DFT results

Formula & Space group & Case & Theory & Remark & Result \\
\hline
Zr2PdAg3In2 & P-4m2 & - & SCAN+rVV10 & - & mean density of states in a window of roughly ±0.2 eV centred on E$_F$ 0.253 states/eV per atom \\
Sc$_2$TiN$_3$ & #71 & - & HSE12s & - & mean density of states in a window of roughly ±0.2 eV centred on E$_F$ 0.187 states/eV per atom \\
Cu2AuIn2 & P3m1 & on the lattice of Ni2AuIn2 & SCAN & - & mean density of states in a window of roughly ±0.2 eV centred on E$_F$ 0.233 states/eV per atom \\
Mo6RuAl & Pm-3 & - & DFT-HSE06 & doubtful: the average over energy may be far from the value at the Fermi level itself, and can even change the other way & mean density of states in a window of roughly ±0.2 eV centred on E$_F$ 0.941 states/eV per atom \\
AgCuO$_2$ & #47 & - & OFR2 & - & mean density of states in a window of roughly ±0.2 eV centred on E$_F$ 0.499 states/eV per atom; average electron speed at the Fermi level 3.132 10⁵ m/s \\
Cs$_2$NaWF$_6$ & #225 & - & DFT (LDA) & - & mean density of states in a window of roughly ±0.2 eV centred on E$_F$ 1.610 states/eV per atom \\
SrCu$_2$Al & #166 & - & DFT-r2SCAN & - & mean density of states in a window of roughly ±0.2 eV centred on E$_F$ 0.444 states/eV per atom; average electron speed at the Fermi level 6.813 10⁵ m/s \\
Au$_3$Cu$_5$ & #65 & 6 GPa & r2SCAN+SOC & - & mean density of states in a window of roughly ±0.2 eV centred on E$_F$ 0.276 states/eV per atom \\